Calculated properties

crystal; space group; case; method; remark; calculated band-gap energy [eV]; experimental value
orthorhombic SiSe2; Ibam; at 2 GPa; rev-vdW-DF2; doubtful: two programs disagree under rev-vdW-DF2; 1.1; SiSe2 (phase not stated) at ambient pressure: band gap = 2.4 eV